Calculated properties

[r2SCAN meta-GGA] amorphous In-Ga-Zn oxide (In:Ga:Zn = 4:2:3), In atom (bonded to 5 O; 3.85 Å from the defect) at interstitial H (charge -1; as H on metal; nearest metals In at 1.9 Å, In at 2.1 Å, In at 3.0 Å, Zn at 3.3 Å and Ga at 3.6 Å) (remark: not checked against measurements; a learned potential made the glass; usually not the lowest form at this charge; without the cell's charged background, about 0.2 eV higher per unit of positive charge; with the core hole its sign may differ): ΔEB(In 1s, initial state) with respect to the pristine-film In average = -0.16 eV, initial-state chemical shift of the In 1s XPS binding energy from the same atom's defect-free value = -0.06 eV
[PBE0-D3(BJ) on r2SCAN+rVV10 geometries] InGaZnO4 (amorphous), reaction In-O + H2O → In-OH + H-O of one molecule with one In-O bond, at one 2.1 Å bond picked for a low product, with the attacked In bonded to 5 O, and the leaving O to 2 In and 2 Zn at angles of 101°, 119° and 128° to the bond (remark: the same calculation in r2SCAN+rVV10 missed its lab check on reaction energies; a learned potential made the glass; other bonds change too; the search is unsure in glasses with a metal; the molecule falls apart with no barrier; the attacked bond doesn't fully break): ΔEr with respect to the isolated gas molecule and the empty glass host (exothermic if < 0) = -0.65 eV